Q: What does r2SCAN+U give for Ni(ClO4)2 (R-3)?
A: The exfoliation energy (E_exf) is 1.9 meV/Å².